{"compound": "polar orthorhombic (Pca21) HfO2", "system": "(101) film at -3% in-plane biaxial strain, single-domain switching via the tetragonal structure", "method": "DFT-PBEsol", "remark": "not checked against measurements; the tetragonal structure is no minimum here, so the path may pass by others", "barrier height for polarization switching [meV per formula unit]": 69.3, "spontaneous polarization P_s (half the switched charge along c) [μC/cm²]": 60.0}
{"compound": "non-crystalline In–Ga–Zn oxide with [In]:[Ga]:[Zn] = 3:1:1", "system": "O atom (bonded to 1 In, 1 Ga and 1 Zn; 2.85 Å from the defect) at an O vacancy holding two H (charge +2; as one H on metal and a hydroxyl; the missing O was bonded to 1 In and 3 Zn; nearest metals In at 2.0 Å, Zn at 2.1 Å, Zn at 2.3 Å, Zn at 2.8 Å and Zn at 3.1 Å)", "method": "DFT-r2SCAN", "remark": "such values missed their lab check; a learned potential made the glass", "oxygen-17 quadrupolar coupling C_Q [MHz]": 4.19, "electric field gradient asymmetry parameter": 0.76}
{"compound": "zinc-blende silicon carbide", "system": "As_i defect, q = +5, no scattering by free electrons or holes", "method": "r²SCAN + T-matrix and Boltzmann transport", "remark": "this method missed its lab check on dopants that give free carriers; the defect's scattering is probably a little low; may not be converged in the phonon mesh", "κ_L at 300 K with 1 × 10¹⁷ defects/cm³ [W/m·K]": 503, "phononic thermal conductivity at 300 K with 1 × 10¹⁸ defects per cubic centimeter [W/m·K]": 484, "κ_lat(300 K) at a defect concentration of 1×10¹⁹ cm⁻³ [W/m·K]": 377, "lattice thermal conductivity (LTC) with 1 × 10^20 defects/cm^3 at T = 300 K [W/m·K]": 192}
{"compound": "2H-WS2", "space_group": "P63/mmc", "system": "interstitial Mn, in the growth that favours it most, with chemical potentials relative to the elements of -0.96 eV for Mn", "method": "r²SCAN+rVV10 with HSE06 band edges", "remark": "a lower state may be missing; not checked against measurements", "formation energy E_f of the defect with charge +2 for a Fermi level at the top of the valence band [eV]": 0.86, "formation energy E_f of the defect with charge +1 for a Fermi level at the top of the valence band [eV]": 1.85, "formation energy E_f of the defect with charge 0 for a Fermi level at the top of the valence band [eV]": 3.02, "formation energy E_f of the defect with charge -2 for a Fermi level at the top of the valence band [eV]": 6.29, "formation energy E_f of the defect with charge -3 for a Fermi level at the top of the valence band [eV]": 8.21, "formation energy ΔE_f with the Fermi level at the center of the bandgap [eV]": 2.44}